Task: estimate the HSE06 result for orthorhombic ZrMnP(010) surface (space group No. 62) (film thickness 3.6 Å) (remark: doubtful: it includes the strain energy of another functional's geometry).
Answer: surface energy 2.03 J/m²

Q: What does PET-OMAD-S (machine-learned potential) give for antifluorite dimagnesium carbide(111) surface (film thickness 12.5 Å)?
A: The surface energy is 0.93 J/m².

Task: estimate the PET-OMAD-S (machine-learned potential) result for hexagonal Ta2CN(11-20) surface (space group No. 187) (film thickness 4.5 Å).
Answer: surface energy 2.88 J/m²

Task: estimate the r2SCAN+rVV10 result for orthorhombic Y2Ni2Sn(010) surface (space group No. 71) (film thickness 11.1 Å).
Answer: surface energy 1.47 J/m²

Task: estimate the vdW-DF2 result for the (010) surface of Ta5Ru (space group Cmmm) (20.5 Å film) (remark: doubtful: it includes the strain energy of another functional's geometry).
Answer: surface energy 2.26 J/m²

Task: estimate the PET-OMat-S (machine-learned potential) result for tetragonal NiCuTe(001) surface (space group No. 129) (film thickness 11.5 Å).
Answer: surface energy 0.42 J/m²

Q: What does HSE06 give for tetragonal Ni6SnSe2(100) surface (space group No. 107) (film thickness 7.3 Å) (remark: doubtful: it includes the strain energy of another functional's geometry)?
A: The surface energy is 1.20 J/m².

Task: estimate the r2SCAN result for the (010) surface of BaCu2Sb2Se6 (space group P-1) (6.8 Å film).
Answer: surface energy 0.08 J/m²

Q: What does EAM (force field) give for trigonal Ag3Cu2Al3(11-20) surface (space group No. 156) (film thickness 4.3 Å)?
A: The surface energy is 1.26 J/m².

Q: What does r2SCAN give for the (100) surface of orthorhombic LaYO3 (space group Pnma) (12.1 Å film)?
A: The surface energy is 1.11 J/m².

Task: estimate the HISS result for orthorhombic Sc3GeTe2(001) surface (space group No. 70) (film thickness 18.0 Å) (remark: doubtful: it includes the strain energy of another functional's geometry).
Answer: surface energy 1.44 J/m²

Q: What does r2SCAN+SOC give for the (11-20) surface of Ba2Pt (space group R-3m) (11.3 Å film)?
A: The surface energy is 0.53 J/m².

Q: What does PBEsol give for tetragonal palladium sulfide(101) surface (space group No. 131) (film thickness 12.1 Å)?
A: The surface energy is 0.72 J/m².

Task: estimate the r2SCAN result for the (100) surface of Pd4AuSn (space group C2/m) (8.4 Å film).
Answer: surface energy 1.48 J/m²

Task: estimate the vdW-DF-C09 result for orthorhombic In3NP2(110) surface (space group No. 36) (film thickness 7.7 Å) (remark: doubtful: it includes the strain energy of another functional's geometry).
Answer: surface energy 0.78 J/m²

Task: estimate the vdW-DF2 result for the (100) surface of Ti2RhSi2 (space group C2/m) (8.6 Å film).
Answer: surface energy 1.57 J/m²

Q: What does HISS give for trigonal Pt3Cu2(10-10) surface (space group No. 164) (film thickness 7.0 Å) (remark: doubtful: it includes the strain energy of another functional's geometry)?
A: The surface energy is 2.21 J/m².

Task: estimate the EAM (force field) result for tetragonal Fe6Co(001) surface (space group No. 139) (film thickness 9.8 Å).
Answer: surface energy 1.67 J/m²

Q: What does r2SCAN give for orthorhombic ScNbP(010) surface (space group No. 62) (film thickness 10.6 Å) (remark: doubtful: it includes the strain energy of another functional's geometry)?
A: The surface energy is 2.14 J/m².

Task: estimate the HSE06 result for monoclinic Pb4SnS5(110) surface (space group No. 12) (film thickness 7.8 Å).
Answer: surface energy 0.29 J/m²

Task: estimate the EAM (force field) result for CuAl2-type Ta2Ni(100) surface (film thickness 12.3 Å).
Answer: surface energy 2.49 J/m²

Task: estimate the PBEsol result for the (11-20) surface of ScAl2 (space group P6/mmm) (13.4 Å film).
Answer: surface energy 1.39 J/m²

Task: estimate the PBEsol result for hexagonal V4N2PAs(11-20) surface (space group No. 187) (film thickness 6.0 Å).
Answer: surface energy 1.97 J/m²

Task: estimate the PBEsol result for orthorhombic Lu2TlF7(100) surface (space group No. 65) (film thickness 6.9 Å).
Answer: surface energy 0.40 J/m²

Task: estimate the PBEsol result for rhombohedral ordered Cd0.8Zn0.2S0.2Se0.8(11-20) surface (space group No. 160) (film thickness 4.2 Å).
Answer: surface energy 0.29 J/m²

Q: What does LDA give for monoclinic Sc2Te(100) surface (space group No. 12) (film thickness 22.5 Å) (remark: doubtful: it includes the strain energy of another functional's geometry)?
A: The surface energy is 0.69 J/m².

Q: What does PBEsol give for tetragonal Ta4MoCr(110) surface (space group No. 123) (film thickness 4.5 Å)?
A: The surface energy is 2.84 J/m².

Q: What does optPBE-vdW give for orthorhombic K3NbSe2Te2(110) surface (space group No. 42) (film thickness 20.2 Å) (remark: doubtful: it includes the strain energy of another functional's geometry)?
A: The surface energy is 0.28 J/m².

Q: What does PET-OMat-S (machine-learned potential) give for trigonal CsPbBiCl6(11-20) surface (space group No. 149) (film thickness 14.6 Å)?
A: The surface energy is 0.15 J/m².

Task: estimate the HSE06 result for the (11-20) surface of Ba8Sr6Ir (space group R-3) (11.4 Å film) (remark: doubtful: it includes the strain energy of another functional's geometry).
Answer: surface energy 0.33 J/m²

Task: estimate the PBEsol result for tetragonal Y4CS3(100) surface (space group No. 139) (film thickness 10.8 Å).
Answer: surface energy 0.71 J/m²

Q: What does r2SCAN give for the (11-20) surface of PtNi2Si4 (space group R-3m) (7.3 Å film)?
A: The surface energy is 1.67 J/m².